DFT results

Crystal & Symmetry & Case & Theory & Remark & Result \\
\hline
α-cristobalite SiO$_{2}$(101) surface with 4.9 single silanol groups per nm² & - & surface O atom (bonded to Si, and to Si of the adsorbate; level with the adsorbate-free surface's top heavy atom) beside the adsorbed product of the step O-SiMe2(OMe)* + O3 → O-SiMe(OMe)(OOOMe)* (earlier: SiMe2(OMe)2 binds at O-H and loses OMe as MeOH), adsorption density 0.61 nm⁻² & r²SCAN on r²SCAN+rVV10 geometries & the product may have lower forms & Bader charge of O (ground state) -1.63 e; Bader charge of O (with the core hole, counting its charge) -0.90 e \\
otherwise H-covered 4H-SiC(0001) & - & reaction H(g) + CH3* → CH2* + H2(g) (abstraction by a radical) at a surface Si atom, a neighbouring Si bears H, 0.98 nm² cell & r²SCAN+rVV10 & - & zero-point correction to the activation barrier (from the adsorbed state) -0.07 eV; zero-point correction to the transition-state energy (relative to the separated reactants) -0.04 eV; zero-point correction to the adsorption energy before reaction 0.03 eV \\
HfZrO$_{4}$ & Pc & complex formed by a substitutional Ga impurity at the Hf site and a substitutional Y impurity at the Zr site (Ga$_\text{Hf}$–Y$_\text{Zr}$), polar orthorhombic phase, Hf and Zr in alternate (001) planes, charge -1, spin 1/2, about C1 symmetry, nucleus: O with 2 Hf at 2.03 to 2.23 Å and 1 Zr at 2.18 Å, 2.51 Å from the atom with the most spin & PBEsol on HSE06 geometries & this charge is never the stable one; the sign means little, as η is near 1 & quadrupole coupling eQVzz/h of ¹⁷O 1.93 MHz \\
bare GaN(10-10) & - & ordered monolayer of the sulfonic acid C10H5F17O3S (R-SO3H → RSO3* + H*, R = 1H,1H,2H,2H-perfluorodecyl, H* on a surface anion) & optB88-vdW on rev-vdW-DF2 geometries & not checked against measurements; a small difference, which magnifies errors & reaction energy per added molecule (on going from 2.03 to 2.43 per nm², negative if favourable) -4.9 eV; reaction energy per added molecule (on going from 2.43 to 3.04 per nm², negative if favourable) -5.6 eV \\
aminated m-HfO$_{2}$(001) surface with bridging NH$_{2}$ and bridging OH coverages of 3.8 and 3.8 nm⁻², respectively & - & Sn atom (in C8H25N4Sn; bonded to 4 N, and to N of the surface) of reacted Sn(NMe2)4 (turned into C8H25N4Sn (with H from the slab, on Hf and N)), adsorption density 0.95 nm⁻² & r²SCAN on r²SCAN+rVV10 geometries & the surface is metastable, as it has a lower form; other products may be lower & Bader charge of Sn (ground state) 2.23 e; Bader charge of Sn (with the core hole, counting its charge) 2.43 e; adsorbate's gain of Bader electrons with the core hole (which overstates the charge transfer) 0.26 \\
reaction IrCp(CO)2* → Ir(cyclo[CCHCHCHCH])(CO)2* + H* on Ir(111) precovered with 5.6 NH per nm² & - & A = 1.61 nm² & r²SCAN+rVV10//rev-vdW-DF2 & the same calculation in rev-vdW-DF2 missed its lab check on clean surfaces' barriers; the layer has a lower arrangement that the search missed; counts from the reactant's rearranged layer; the top may be too high, as its layer is in a higher form than the reactant's; the search may have missed a lower arrangement of the layer; it binds differently on the clean surface & energy of the transition state less that on the clean surface, both relative to the gas 1.98 eV \\
outward hopping of F at the Si termination of ZrSi$_{2}$(021) & - & lattice axes ordered c < a < b, the least strongly bound of 4.9 F/nm² adsorbed atoms (3 per cell), the others staying on the surface, from its preferred site 2.58 to 5.16 Å below the surface up to its preferred site in the top 2.58 Å & RPBE + harmonic transition-state theory on rescaled rev-vdW-DF2 geometries and vibrations & not checked against measurements; the saddle leads to a state with another adatom moved & log10 of the rate constant in s⁻¹ (200 °C) 9.1; log10 of the rate constant in s⁻¹ (300 °C) 9.8; log10 of the rate constant in s⁻¹ (400 °C) 10.2 \\
orthorhombic Sb$_{2}$Se$_{3}$ & Pnma & interstitial N atom (N$_\text{i}$) & r²SCAN+rVV10 with HSE06 band edges & a lower state may be missing; a further charge may be stable & highest stable charge 3 e; lowest stable charge -3 e \\
wurtzite AlN & P63mc & Ca on Al's site next to interstitial H, net spin 1 μB at charge +1 and 0 μB at charge 0 & HISS & such barriers missed their lab check, and real ones can be far lower & classical capture barrier from the configuration-coordinate curves (hole capture at charge 0) 0.00 eV; Marcus capture barrier (hole capture at charge 0) 0.00 eV \\
uncovered (0001) face of cobalt & - & O atom (bonded to O, and to Co of the surface; one of 2 alike) of intact adsorbed O3, adsorption density 1.19 nm⁻² & r²SCAN ΔSCF on r²SCAN+rVV10 geometries & not checked against measurements; at best metastable, as a reacted form is lower & core-level O 1s binding-energy shift (relative to O bonded to O in gaseous O3, after adding the adsorbate-free surface's work function) -6.13 eV; initial-state part of the O 1s shift (relative to O bonded to O in gaseous O3, after adding the adsorbate-free surface's work function) -1.28 eV; final-state (screening) part of the O 1s shift (relative to O bonded to O in gaseous O3, after adding the adsorbate-free surface's work function) -4.85 eV \\
CoSi$_{2}$ & Fm$\bar{3}$m & brittle cleavage along a (111) sheet of Se solutes occupying Si lattice sites, CaF2-type structure, Se areal density 2.05 nm⁻² or 1 per 4 in-plane primitive cells, neutral supercell, cut between layers spaced 1.53 Å, Si outermost on both faces & r²SCAN+rVV10 on r²SCAN geometries & not checked against measurements & change in the rigid work of separation per Se atom (from the pure crystal's) -2.15 eV; peak traction (in rigid separation, estimated at r2SCAN's peak opening) 26.4 GPa; relative change in the peak traction (from the pure crystal's, estimated at r2SCAN's peak opening) -17.1 % \\
oxygen vacancy near the a-SiO$_{2}$/β-Ga$_{2}$O$_{3}$($\bar{2}$01) interface & - & 1.5 Å into the amorphous SiO2 from interface 1, total charge +1, reaction: among the atoms of Si-H-Si, a step that breaks Ga-O, O-Si and Si-H and forms Ga-O, Ga-O and O-H & HISS & one path at one site in one model; may include a change elsewhere in the stack; not checked against measurements & reaction energy (final less initial state) 1.66 eV \\
isolated Ir adatom on Pd(100) & - & - & PBEsol & - & energy change on exchange with a surface atom -1.048 eV \\
clean GaSb(110) & - & reaction GeH4(g) → GeH3* + H* (dissociative adsorption; GeH3 goes to the Ga atom and H to the Sb atom) at two bonded surface atoms (bare Ga and bare Sb), 1.58 nm² cell & RPBE//r²SCAN+rVV10 & r2SCAN+rVV10 missed its lab check on barriers & activation barrier (from the adsorbed state) 1.04 eV; transition-state energy (relative to the separated reactants) 1.17 eV; reverse barrier 0.65 eV; overall barrier (largest rise from any state to a later one) 1.17 eV \\
amorphous gallium zinc oxide with an atomic Ga:Zn ratio of 1:2 & - & O atom (bonded to 1 Ga and 3 Zn at 1.89 to 2.11 Å), quenched sample no. 6, free of defects & HSE06 on r²SCAN geometries & such values missed their lab check; a learned potential made the glass & quadrupole coupling C_Q of ¹⁷O -2.47 MHz \\
isolated Sb adatom on Rh(111) & - & - & RPBE & not checked against measurements & adsorption energy from the free atom (negative if bound) -3.981 eV \\
YCoSi$_{2}$ & Cmcm & - & TASK & not checked against measurements & Fermi surface area summed over both spins 24.0 Å⁻²; mean Fermi velocity 6.12 ×10⁵ m/s; density of states at the Fermi level 0.403 states/(eV atom) \\
ZnSe & - & native Se interstitial (Se$_\text{i}$), overall spin moment 1 μB when the defect charge is +1, 0 μB when it is 0 & DD-r²SCAN & - & mass-weighted displacement ΔQ between the charge states (+1/0) 4.10 amu^½ Å; largest displacement of an atom between the charge states (+1/0) 0.31 Å \\
hydroxylated monoclinic ZrO2(001), with 7.5 bridging OH per nm² & - & band of the O-H stretch of OH bonded to two Zr (one mode per cell) at the reacting site before the step O-H* + SiMe3(NMe2) → O-SiMe3* + HNMe2, 1.1 nm² cell & PBEsol & such values missed their lab check in r2SCAN+rVV10 & harmonic wavenumber 3699 cm-1 \\
c-BN & - & B antisite on the N site (B$_\text{N}$), overall spin moment 1 μB when the defect charge is -1, 0 μB when it is -2 & r²SCAN & such values missed their lab check & relaxation energy (charge -1, from the geometry of charge -2) 0.71 eV; Huang Rhys factor (charge -1, from the geometry of charge -2) 5.7; effective phonon energy (charge -1, along the -1/-2 configuration coordinate) 116 meV; relaxation energy (charge -2, from the geometry of charge -1) 0.77 eV; Huang Rhys factor (charge -2, from the geometry of charge -1) 5.9; effective phonon energy (charge -2, along the -1/-2 configuration coordinate) 126 meV \\
H:Si(100)-2×1 with both atoms of every dimer singly terminated & - & reaction Si-H* + Al(iBu)3 → Si-Al(iBu)2* + isobutane (ligand exchange on a hydrogen-ended surface), simulation cell of area 1.18 nm² & RPBE//r²SCAN+rVV10 & not checked against measurements & adsorption energy before reaction (negative if bound) 0.62 eV; reaction energy (from the separated reactants to the separated products) -0.46 eV; reaction energy (from the separated reactants to the adsorbed products, before desorption) 0.01 eV; desorption energy of the gaseous product -0.47 eV \\
Mo vacancy near the interface of a-HfO$_{2}$ on single-layer MoS$_{2}$ & - & depth 3.0 Å in the MoS$_{2}$ monolayer from interface 1, 6 S neighbours & HSE06+D3(BJ) & one site in one model; a metastable level; includes a wider rearrangement of the stack; the carrier is trapped on other atoms nearby; not converged with the cell's size; this method missed its lab check; includes rebonding & vertical level above valence band of monolayer MoS2 (charge 0 to -1) 2.04 eV; relaxation energy after the vertical transition (charge 0 to -1) 0.44 eV; vertical level above valence band of monolayer MoS2 (charge -1 to 0) 0.75 eV; relaxation energy after the vertical transition (charge -1 to 0) 0.86 eV; mass-weighted displacement ΔQ between the charge states (0/-1) 19.7 amu^½ Å \\
cleavage of the AlH–acac bond of adsorbed AlH(acac) on the Al-terminated (100) surface of NiAl & - & acac: acetylacetonate & harmonic transition-state theory on RPBE//rev-vdW-DF2 & - & log10 of the forward rate constant in s⁻¹ (200 °C) 6.0; log10 of the forward rate constant in s⁻¹ (300 °C) 7.3; log10 of the forward rate constant in s⁻¹ (400 °C) 8.2; log10 of the backward rate constant in s⁻¹ (300 °C, per site at unit coverages) 4.6 \\
the aqueous cleavage of the Ti-N bond of TiF3-NH2 (a cluster model of the oxidised surface of a nitride of Ti) by water & - & 3 further explicit waters, in pure water, hydrolysis & LC-ωPBE-D3(BJ)/SMD//B3LYP-D4 & this method missed its lab check; the change with temperature is unreliable; the metal has fewer neighbors than in many solids, so may react far more easily than its film; the metal may hold too few waters; ωB97M-V's barriers on metals are below measured ones & log10 of the Eyring rate per bond in s⁻¹ (80 °C, in pure water) 5.4; log10 of the Eyring rate per bond in s⁻¹ (160 °C, in pure water) 6.7 \\